DFT results

According to PBEsol+SOC, tetragonal MnRbSe₂ (space group I4̄m2) has a net moment of 1.00 μB per atom.
According to r2SCAN+rVV10, the (112̄0) surface of trigonal Cd₂NaKSb₂ (space group P3̄m1) (9.6 Å thick) has an electron affinity of 3.04 eV.
At the rVV10 level, orthorhombic MnCuYTe₃ (space group Cmcm) shows a lattice constant a of 4.142 Å, a lattice constant b of 14.51 Å, a lattice constant c of 11.33 Å, a density of 5.755 g/cm³, a mean distance to the nearest neighbour of 2.748 Å and a mean spacing of the layers of 7.256 Å.
According to HSE12, the (1 1 0) surface of tetragonal TiWO₄ (space group I4₁md) (4.7 Å thick) (remark: doubtful) has an electron affinity of 4.88 eV.
At the LDA level, the (101) surface of NaTlO2 (space group I41/amd) (12.8 Å film) (remark: doubtful: it includes the strain energy of another functional's geometry) shows a surface energy of 0.65 J/m².
At the HSE06 level, the (0 1 0) surface of orthorhombic Al₂Ru₃Ti (space group Cmmm) (6.3 Å thick) shows a density of states within about 0.2 eV of the Fermi level of 0.360 states/eV per atom.
According to r2SCAN, Pd_Pt in cubic Pt₃Rh (space group Pm3̄m) (16.7% Pd doping) has a density of states within about 0.4 eV of the Fermi level of 1.537 states/eV per atom.
According to r2SCAN, the (101̄0) surface of trigonal Au₂V₄CN (space group P3̄m1) (5.0 Å thick) (remark: doubtful) has a density of states within about 0.2 eV of the Fermi level of 0.571 states/eV per atom, a spin polarisation near the Fermi level of 38.20 % and a largest spin moment on one atom of 1.686 μB.
At the HSE06 level, B_Pt in cooperite (PtS) (1 in every 16 substituted) shows a theoretical widest gap near the Fermi level of 0.637 eV and a theoretical gap between filled and empty levels of 0.000 eV. Experimentally, PtS (tetragonal, B17, P42/mmc) has a band gap of 0.64 eV (polycrystal, thermal gap, p-type).
At the HSE06 level, the (0 0 1) surface of monoclinic TaBa₂N₃ (space group C2/c) (19.7 Å thick) shows a mean distance to the nearest neighbour of 2.186 Å, a distance between the film's outermost nuclei of 18.21 Å and a shortest distance between two atoms of 1.875 Å.
At the PBEsol level, Tiᵢ⁰ in cubic TiZrBa₂O₆ (space group Fm3̄m) (vs. pure elements, 40 atoms/cell) shows a defect formation energy of 4.52 eV.
At the rev-vdW-DF2 level, AgS2TaO7 (space group Cmcm) (remark: doubtful) shows a mean electron mass of 2.15 electron masses.